First-principles data

* B5P2AsSb2 (space group C2): PET-OMat-S (machine-learned potential) enthalpy of formation 0.04 eV/atom
* Ga4N2PAs (space group Pm): HSE calculated bandgap 0.00 eV
* Hf3ZrO8 (space group P-4m2), -1.5% (100) biaxial strain: r²SCAN calculated bandgap 4.88 eV
* Sc2AgAl (space group P4/mmm): r²SCAN DOS within ~0.2 eV of EF 0.599 states/eV per atom, mean Fermi speed 3.587 10⁵ m/s, unscreened plasma energy averaged over polarisation directions 3.892 eV, ab-plane unscreened plasma frequency 3.799 eV, intraband plasma frequency ωp (E ∥ c) 4.071 eV, orientation-averaged ρλ product 15.46 10⁻¹⁶ Ω m²
* InAlAsSb (space group Pmm2): PBEsol on HSE06 bands with spin–orbit coupling isotropic average of the electron mobility at T = 300 K 3717 cm²/(V s), μh (300 K, directional average) 661.1 cm²/(V s)
* ZrCoZn (space group Cmcm), +1.6% [001] uniaxial strain, lateral dimensions fixed: MACE-MPA-0 (machine-learned potential) elastic strain energy 2.686 meV per atom, stress along the uniaxial loading direction (positive for tension) 3.381 GPa
* Ca2GeTe2F2 (space group P-4m2): GGA-PBEsol enthalpy of formation -2.07 eV/atom
* Rb2KAt3 (space group P-3m1): LDA effective mass of electrons 0.24 m_e
* Hf2PdAu3 (space group P4mm): r²SCAN volume 17.9 Å³ per atom
* VRu2Zn (space group P4/mmm): HSE calculated bandgap 0.00 eV
* BaAlGaSe4 (space group Ama2), under uniaxial strain of -1.5% in the [001] direction: LDA calculated smallest valence-to-conduction band gap at the same k-point 2.370 eV
* CdZn4Se5 (space group R3m), -2.25% (0001) biaxial strain: GGA-PBEsol volume 22.7 Å³ per atom
* ZrWCoSi2 (space group F222): r²SCAN cell length a 5.290 angstrom, lattice parameter b 5.293 angstrom, length of lattice vector c 10.88 angstrom, crystal density 8.510 g/cm³, ⟨dNN⟩ 2.477 angstrom, mean interatomic distance between tungsten and its 8 nearest neighbouring atoms 2.542 angstrom
* Ti3CoIr2Al6 (space group Cmmm): r²SCAN crystal density 7.152 g/cm³, ⟨dNN⟩ 2.590 angstrom, cell length a 4.072 angstrom, lattice parameter b 12.21 angstrom, length of lattice vector c 6.993 angstrom, mean interatomic distance between cobalt and its 8 nearest neighbouring atoms 2.521 angstrom
* plutonium trichloride (space group P63/m), +3% (0001) biaxial strain: PBEsol+SOC largest single-site spin moment (m_max) 4.649 μ_B, magnitude of the largest atomic orbital magnetic moment 3.433 μ_B
* Sr2Mn2OTe2F2 (space group I4/mmm), -0.5% uniaxial strain along [110]: GGA-PBEsol volume 19.2 Å³ per atom